We ran r2SCAN+rVV10 on a (001) slab of BaSnS₂ (barium tin sulfide) (space group P2₁/c, no. 14) (S-terminated, with Sn beneath, from the bulk band edges) and found that its E_vac − E_VBM is 4.45 eV.

When the Cd_Zn–Zn_Cd double antisite in Cd₂Zn₂TeSe₃ (space group C2, no. 5) (charge: 0) is calculated with r2SCAN+rVV10, the defect formation energy E_form of a closely spaced antisite pair is 0.10 eV.

When a (110) slab of Cu₃AsSeS₃ (space group Cm, no. 8) (Cu-terminated, with S and Cu beneath) is calculated with r²SCAN, the work function φ is 4.44 eV.

When a (011̄2) slab of SrSc₃(BO₃)₄ (space group R32, no. 155) (terminated by half a plane of O, with ScB, half a plane of O and O beneath) is calculated with r²SCAN, the work function φ is 6.11 eV.

We ran r²SCAN on a (111) slab of Ag₂CuF₄ (silver copper fluoride) (space group Cmmm, no. 65) (terminated by half a plane of Ag, with F beneath, from the bulk band edges) and found that its electron affinity χ is 5.30 eV.

We ran r²SCAN on the (100) surface of YPd2Sb (space group Fm-3m) (ending in half a plane of Pd over YSb) and found that its γ_surf is 1.02 J m-2.

We ran r2SCAN+rVV10 on TlHgF₆ (thallium mercury fluoride) (space group P1̄, no. 2) and found that its nearest-neighbour Tl–F distance is 2.04 Å and its nearest-neighbour Hg–F distance is 2.07 Å.

When Zn_Al in ZnAl₁₀O₁₆ (zinc aluminum oxide) (space group R3m, no. 160) (Wyckoff position 3a (0, 0, 0.62)) is calculated with r2SCAN with HSE06 band edges (remark: further charges may be stable), the unpaired-electron count n_unp at a net charge of 0 is 1 and the unpaired-electron count n_unp at a net charge of -1 is 0.00.

We ran r²SCAN on a (100) slab of Ba₂BiIr₃O₁₂ (barium bismuth iridium oxide) (space group C2/m, no. 12) (terminated by BaO₃ (out of BaO₅), with BiIr beneath and, on the other side, terminated by 2 O (out of BaO₅), with O beneath) and found that its surface energy γ̄ (mean of top and bottom surfaces) is 0.58 J m-2 and its mean tensile surface stress averaged over in-plane directions is -0.7 N/m.

When Hᵢ in Lu₂O₂(O₂) (space group C2/m, no. 12) (in equilibrium with the competing phases the host would decompose into) is calculated with r2SCAN with HSE06 band edges, the midgap formation energy is 1.55 eV.

We ran r²SCAN on a vacancy of As next to a vacancy of Ga in zinc-blende GaAs (space group F-43m) (remark: v_As can rearrange into a lower defect; v_Ga can rearrange into a lower defect) and found that its complex binding energy for V_As (q = +1) + V_Ga (q = -1) → (V_As–V_Ga) (q = 0) (energy released on pairing) is 2.03 eV and its complex binding energy for V_As (q = +1) + V_Ga (q = -3) → (V_As–V_Ga) (q = -2) (energy released on pairing) is 1.91 eV.

We ran r²SCAN on BiNb₃O₉ (bismuth niobium oxide) (space group P2₁/m, no. 11) and found that its computed minimum direct band gap is 2.64 eV and its computed energy gap including spin-orbit interaction is 2.59 eV.